Computed values

At the AM05 level, ordered K0.5Rb0.5CdF3 in Fm-3m shows a formation energy of -2.34 eV/atom.

According to r²SCAN, Co3Ni3RuZn in Fmm2 (remark: doubtful: it includes the strain energy of another functional's geometry) has a formation energy of 0.05 eV/atom.

At the PBEsol level, Mn3ReAl2 in Amm2 (remark: doubtful: it relaxed to a cell whose proportions differ from the given one's by over 8%) shows a formation energy of -0.26 eV/atom.

At the PBEsol level, Fe13Ga2In in Amm2 shows a formation energy of 0.01 eV/atom.

According to mBEEF, ZrTi3Mo4Ge4 in Pm (remark: doubtful: it includes the strain energy of another functional's geometry) has a formation energy of -0.54 eV/atom.

At the PBEsol level, PtZn7 in Fm-3m shows a formation energy of -0.16 eV/atom.

At the PBEsol level, MoN4Nb3 in P-6m2 shows a formation energy of -1.10 eV/atom.

According to LDA, Ta2CSb2 in R-3m (remark: doubtful: it includes the strain energy of another functional's geometry) has a formation energy of -0.34 eV/atom.

At the HSE06 level, Co4Fe5Ni in P4/m (remark: doubtful: it includes the strain energy of another functional's geometry) shows a formation energy of -0.38 eV/atom.

According to r²SCAN, Pt2Co3Ru3Al8 in I4/mmm has a formation energy of -0.78 eV/atom.

At the MACE-MPA-0 (machine-learned potential) level, Cu2NiTi5 in I4/mmm shows a formation energy of -0.11 eV/atom.

According to r²SCAN+D3(BJ)-ATM, AsNbO4 in P-1 has a formation energy of -2.18 eV/atom.

According to r²SCAN, CoMgSc2 in P4/mmm (remark: doubtful: it includes the strain energy of another functional's geometry) has a formation energy of -0.23 eV/atom.

At the PBEsol level, Au5Ni in C2/m shows a formation energy of 0.05 eV/atom.

At the r²SCAN level, AuCu2Sn3 in P-3m1 shows a formation energy of -0.05 eV/atom.

At the PBEsol level, Mg2Hg2STe3 in Pm shows a formation energy of -0.51 eV/atom.